{"formula": "BaB2SiSe6", "sg": "P1", "xc": "DFT-HSE06", "ΔE_f [eV per atom]": -0.7}
{"formula": "SnC₂N₄", "sg": "Pn3̄m", "xc": "DFT-r2SCAN", "ΔE_f [eV per atom]": 0.3}
{"formula": "Ga2Al2N3P", "sg": "Cmm2", "xc": "DFT-PBEsol", "ΔE_f [eV per atom]": -0.7}
{"formula": "Y₄AuZn", "sg": "P4/mmm", "xc": "OFR2", "ΔE_f [eV per atom]": -0.4}
{"formula": "Mn₈CN", "sg": "Fm3̄m", "xc": "SevenNet-l3i5 (machine-learned potential)", "ΔE_f [eV per atom]": 0.0}
{"formula": "Rh2CdHg3", "sg": "Cmmm", "xc": "DFT-HSE06", "ΔE_f [eV per atom]": 0.0}
{"formula": "Ag₂CuSbSe₄", "sg": "I4̄2m", "xc": "DFT-HSE06", "ΔE_f [eV per atom]": -0.2}
{"formula": "Hf₄C₂SiSn", "sg": "P6̄m2", "xc": "WC", "remark": "doubtful: it includes the strain energy of another functional's geometry", "ΔE_f [eV per atom]": -0.8}
{"formula": "Sn₅SSe₂Te₂", "sg": "R3m", "xc": "DFT-PBEsol", "ΔE_f [eV per atom]": -0.4}
{"formula": "TiNb₂Al₂", "sg": "P4/mbm", "xc": "SCAN", "ΔE_f [eV per atom]": -0.3}
{"formula": "ScC₃O₆H₃", "sg": "R3m", "xc": "DFT-r2SCAN", "ΔE_f [eV per atom]": -1.5}
{"formula": "KrH2", "sg": "P42/mnm", "xc": "BEEF-vdW", "ΔE_f [eV per atom]": 0.0}
{"formula": "TaVMoIr", "sg": "F4̄3m", "xc": "vdW-DF2", "ΔE_f [eV per atom]": -0.3}
{"formula": "Ba₂Sr₂SSe₃", "sg": "Pmmm", "xc": "DFT-r2SCAN", "ΔE_f [eV per atom]": -2.4}
{"formula": "MgPbS2", "sg": "P63mc", "xc": "r²SCAN+rVV10+SOC", "ΔE_f [eV per atom]": -1.1}
{"formula": "CaAcGaO₄", "sg": "I4mm", "xc": "r²SCAN+D3(BJ)", "ΔE_f [eV per atom]": -3.0}
{"formula": "ScZn₂Sb", "sg": "I4/mmm", "xc": "DFT-r2SCAN", "ΔE_f [eV per atom]": -0.3}
{"formula": "Rh3PdPt2O6", "sg": "C2/m", "xc": "mBEEF", "remark": "doubtful: it includes the strain energy of another functional's geometry", "ΔE_f [eV per atom]": -0.8}
{"formula": "CaP2O6", "sg": "C2/m", "xc": "DFT-PBEsol", "ΔE_f [eV per atom]": -2.4, "experiment": "CaP2O6 (amorphous): formation enthalpy = -587 kcal/mol, or -2.828 eV/atom (298 K)"}
{"formula": "BeZnSi₂As₄", "sg": "I4̄", "xc": "r²SCAN+SOC", "ΔE_f [eV per atom]": -0.3}
{"formula": "ScAlTa₂O₈", "sg": "Cmmm", "xc": "WC", "ΔE_f [eV per atom]": -3.2}
{"formula": "KBrCl2", "sg": "P63/mmc", "xc": "PET-MAD-S 1.6 (machine-learned potential)", "ΔE_f [eV per atom]": -1.2}
{"formula": "TaNb2Ag6In3", "sg": "Cmmm", "xc": "BEEF-vdW", "ΔE_f [eV per atom]": 0.2}
{"formula": "Zr2NbCo2", "sg": "Immm", "xc": "DFT-HSE06", "ΔE_f [eV per atom]": 0.0}